According to HSE06, on the structure from optB86b-vdW, LiPaN2 (R-3m) has an ε_∞ (HSE06) of 7.44.
At the r²SCAN level, BaZnAl2Si (I4mm) shows a ΔH_f of -0.33 eV/atom.
At the r²SCAN+rVV10 level, Zn2AlPS2 (Imm2) shows a ΔH_f of -0.89 eV/atom.
According to r²SCAN, Ta2Pt3S8 (Pbam) has a ΔH_f of -0.88 eV/atom.